Simulation summary

PBE+U gives Ag2VOF5 [P31, No. 144] an average volume per atom of 14.7 Å3/atom.